| formula | symmetry | case | functional | result |
|---|---|---|---|---|
| MnCa4S5 | P-6m2 | - | SevenNet-l3i5 (machine-learned potential) | lowest ω_opt(Γ) (< 0 if imaginary) 34.78 cm⁻¹ |
| orthorhombic Ti2TaNbSi2Ge2 | #25 | (010)-plane biaxial strain: +2%, cell clamped out of plane | PBE | mean NN distance 2.631 Å; distance from titanium to the closest atom in its first coordination shell 2.588 Å; largest Ti–ligand distance in the first coordination shell 3.100 Å |